Calculated properties

Task: estimate the r2SCAN result for the Y3ThN4 (100) surface (Pm-3m).
Answer: surface energy γ 1.11 J/m^2